Simulation summary

Formula; Space group; System; Method; Remark; Formation energy [eV]
Cd5Zn3S8; P3m1; neutral Zn vacancy (site 2 of 3), 48-atom cell, from the pure elements; LDA; doubtful: it includes the strain energy of another functional's geometry; 4.19
SrPdRhGe2; I-4m2, No. 119; neutral Ge-on-Pd antisite, 25-atom simulation cell, with respect to the elemental phases; vdW-DF; doubtful: it includes the strain energy of another functional's geometry; 1.57
Rb2CdCl2Br2; I4/mmm, No. 139; neutral Br vacancy, 35-atom simulation cell, with respect to the elemental phases; PBEsol; -; 2.84
Zr2PtNiGe4; Pm, No. 6; neutral Pt-on-Ni antisite, 32-atom simulation cell, with respect to the elemental phases; PBEsol; -; -0.46
Sn2S3Te; -; neutral Sn vacancy (next to 5 S and 1 Te) in a sheet, 36-atom simulation cell, with respect to the elemental phases; PBEsol; -; 1.96
CdZnSiO4; Cm, No. 8; neutral Cd vacancy (6-fold site), 28-atom simulation cell, with respect to the elemental phases; PBEsol; doubtful: a reported test of magnetic order or of stability may not show what is said of it; 3.43
AgAt (silver astatide); F-43m, No. 216; neutral At vacancy, supercell of 32 atoms, under astatine-rich conditions; r2SCAN; doubtful; 2.11
ZrTi3C2Se2; P3m1; neutral Se interstitial, 32-atom cell, from the pure elements; r2SCAN; -; 6.36